Simulation summary

CoFeO(PO4) in Pnma, (100) surface, ending in O over Fe / r²SCAN+U / atom-projected moment m of the Fe atoms closest to the surface: 3.75 μ_B / atom-projected moment m of the Co atoms closest to the surface: 2.53 μ_B
FeSO4 in Pnma, (100) surface, ending in O over S and 3 O / r²SCAN+U / atom-projected moment m of the Fe atoms closest to the surface: 3.34 μ_B
ScTi<sub>2</sub>Ga<sub>4</sub>(101) surface in I4/mmm, No. 139, outermost layer 2 Ga, subsurface Ti / r2SCAN meta-GGA / atom-projected moment m of the Ti atoms closest to the surface: 0.85 μ_B
rubidium ruthenate(010) surface in Pnma, No. 62, outermost layer O, subsurface Rb<sub>2</sub>RuO<sub>2</sub> / r2SCAN meta-GGA / atom-projected moment m of the Ru atoms closest to the surface: 0.78 μ_B
CaMn(BO<sub>3</sub>)<sub>2</sub>(01-12) surface in R-3, No. 148, outermost layer a half-occupied layer of O, subsurface B, O, a half-occupied layer of O and CaMn / r²SCAN+U / atom-projected moment m of the Mn atoms closest to the surface: 2.71 μ_B
(10-17) TmFe2O4 surface in R-3m, No. 166, outermost layer O, subsurface a half layer of Fe and O / r2SCAN meta-GGA (remark: 4f moments left out) / atom-projected moment m of the Fe atoms closest to the surface: 3.52 μ_B
Ba<sub>2</sub>Ag<sub>2</sub>CoO<sub>2</sub>Se<sub>2</sub>(103) surface in I4/mmm, No. 139, outermost layer a half-occupied layer of OSe<sub>2</sub>, subsurface BaAg / r2SCAN meta-GGA / atom-projected moment m of the Co atoms closest to the surface: 2.19 μ_B
ZrMnSi(100) surface in Pnma, No. 62, outermost layer Zr, subsurface Mn / r2SCAN meta-GGA / atom-projected moment m of the Mn atoms closest to the surface: 3.70 μ_B
Heusler Fe<sub>2</sub>TiGa(110) surface, outermost layer Fe<sub>2</sub>TiGa, subsurface Fe<sub>2</sub>TiGa / r2SCAN meta-GGA / atom-projected moment m of the Fe atoms closest to the surface: 2.67 μ_B / atom-projected moment m of the Ti atoms closest to the surface: 1.12 μ_B
Li<sub>2</sub>CuW<sub>2</sub>O<sub>8</sub>(2-10) surface in P-1, No. 2, outermost layer O (out of CuO<sub>4</sub>), subsurface Li (out of LiO<sub>2</sub>), 2 O (out of LiO<sub>2</sub>), W, CuO<sub>3</sub> (out of CuO<sub>4</sub>) and W / r2SCAN meta-GGA / atom-projected moment m of the Cu atoms closest to the surface: 0.63 μ_B
Zr6FeGa2 in P-62m, (10-10) surface, ending in Zr over Ga / r2SCAN meta-GGA / atom-projected moment m of the Fe atoms closest to the surface: 1.20 μ_B
VP2O7 in Fdd2, (010) surface, ending in O over P / r²SCAN+U / atom-projected moment m of the V atoms closest to the surface: 0.71 μ_B
MnPd<sub>5</sub>S(101) surface in P4/mmm, No. 123, outermost layer a half-occupied layer of Pd, subsurface Pd and Pd / r2SCAN meta-GGA / atom-projected moment m of the Mn atoms closest to the surface: 4.27 μ_B
SrCaCoF<sub>7</sub>(100) surface in Pnma, No. 62, outermost layer F, subsurface CaF<sub>4</sub> / r²SCAN+U / atom-projected moment m of the Co atoms closest to the surface: 3.05 μ_B
rhombohedral lanthanum ferrite(10-14) surface, outermost layer O, subsurface LaFeO / r²SCAN+U / atom-projected moment m of the Fe atoms closest to the surface: 3.77 μ_B
ZnCrN2 in Pna21, (100) surface, ending in ZnCrN2 over ZnCrN2 / r2SCAN meta-GGA / atom-projected moment m of the Cr atoms closest to the surface: 2.12 μ_B
O3-type sodium titanium disulfide(10-14) surface, outermost layer S, subsurface NaTi / r2SCAN meta-GGA / atom-projected moment m of the Ti atoms closest to the surface: 0.66 μ_B
CoSn(BO<sub>3</sub>)<sub>2</sub>(10-14) surface in R-3, No. 148, outermost layer 2 O, subsurface CoSnB<sub>2</sub>O<sub>2</sub> / r²SCAN+U / atom-projected moment m of the Co atoms closest to the surface: 2.55 μ_B
manganese metavanadate(010) surface in C2/c, No. 15, outermost layer 2 O, subsurface MnV<sub>2</sub> / r²SCAN+U / atom-projected moment m of the Mn atoms closest to the surface: 4.01 μ_B
NpH2 in Fm-3m, (110) surface, ending in half a plane of NpH2 over NpH2 / r2SCAN meta-GGA / atom-projected moment m of the Np atoms closest to the surface: 3.26 μ_B
heterosite iron phosphate(010) surface, outermost layer O, subsurface FePO<sub>2</sub> / r²SCAN+U / atom-projected moment m of the Fe atoms closest to the surface: 3.88 μ_B
SrFe3O(PO4)3 in P21/m, (100) surface, ending in O over 2 O / r²SCAN+U / atom-projected moment m of the Fe atoms closest to the surface: 3.76 μ_B
dicalcium manganate(101) surface in I4/mmm, No. 139, outermost layer a half-occupied layer of O, subsurface Ca / r²SCAN+U / atom-projected moment m of the Mn atoms closest to the surface: 2.43 μ_B
Eu<sub>5</sub>Pb<sub>3</sub>(110) surface in I4/mcm, No. 140, outermost layer a half-occupied layer of Eu<sub>2</sub>Pb<sub>2</sub>, subsurface 2 Eu / r2SCAN meta-GGA / atom-projected moment m of the Eu atoms closest to the surface: 7.01 μ_B